Calculated properties

Calculations on an unsupported (100) nanosheet comprising 6 cationic layers of antipolar Pbca-ZrO2 (indexed on a 10.1 × 5.3 × 5.1 Å cell, with 1 NH3 taken up on each face per 27 Å² cell) with HSE06 on r2SCAN+rVV10 geometries (remark: not checked against measurements; sensitive to the arrangement of H) yield a magnitude of the difference between its faces' vacuum levels of 0.01 eV and a change in ionisation energy from the bare film (from the bulk band edge, mean of both faces) of -2.03 eV.
Calculations on an unsupported (100) nanosheet comprising 6 cationic layers of orthorhombic Pbcn-HfO2 (indexed on a 4.9 × 5.7 × 5.2 Å cell, with 1 HF taken up on each face per 30 Å² cell) with HSE06 on r2SCAN+rVV10 geometries (remark: not checked against measurements; sensitive to the arrangement of H) yield a magnitude of the difference between its faces' vacuum levels of 0.01 eV and a change in ionisation energy from the bare film (from the bulk band edge, mean of both faces) of 0.28 eV.
With r2SCAN on r2SCAN+rVV10 geometries, we obtain for a free-standing (001) film of 6 cation layers cut from monoclinic (P21/c) Hf0.5Zr0.5O2 (Hf and Zr in alternate planes, with 1 HCl taken up on each face per 27 Å² cell) (remark: not checked against measurements; sensitive to the arrangement of H) a magnitude of the difference between its faces' vacuum levels of 0.67 eV.